Zr3VIn2C2 (P3m1) / HSE06 / atomic volume 16.9 A^3/atom